{"compound": "silver thioaluminate (AgAlS2)", "space_group": "P3m1", "system": "(11-20) slab, 12.2 Å thick film", "method": "DFT-r2SCAN", "ionization potential (IP) [eV]": 6.0}
{"compound": "gallium monosulfide (GaS)", "space_group": "R3m", "system": "nanosheet, 3-layer stack", "method": "PBE+D3(BJ)", "ionization potential (IP) [eV]": 5.7, "expt.": "GaS (P63/mmc): ionisation energy = 6.5 eV"}
{"compound": "rock-salt barium monoselenide", "space_group": "Fm-3m", "system": "(110) slab, 6.9 Å thick film", "method": "HSE06@PBE", "ionization potential (IP) [eV]": 4.1, "expt.": "BaSe (cubic, Fm-3m): ionisation energy = 4.7 eV (298 K, photoelectric threshold)"}
{"compound": "pyrite-type PtP2", "space_group": "Pa-3", "system": "(001) surface, 5.7 Å film", "method": "SCAN", "ionization potential (IP) [eV]": 5.6}
{"compound": "ordered In0.5Ga0.5Se", "space_group": "R3m", "system": "nanosheet, 3-layer stack", "method": "DFT (LDA)", "remark": "doubtful", "ionization potential (IP) [eV]": 5.8}
{"compound": "Ge2Sb4Se3Te5", "system": "neutral Te monovacancy (VTe) (site 1 of 5) in a sheet, 28 atoms per supercell", "method": "HSE06@PBE", "remark": "doubtful", "ionization potential (IP) [eV]": 5.5}
{"compound": "SnSi2Ge3", "space_group": "I-4m2", "system": "(100) slab, 6.1 Å thick hydrogen-passivated film", "method": "DFT-PBEsol", "ionization potential (IP) [eV]": 4.5}
{"compound": "LiInSe2", "space_group": "Pna21", "system": "(010) surface, 12.6 Å film", "method": "DFT-r2SCAN", "ionization potential (IP) [eV]": 6.3}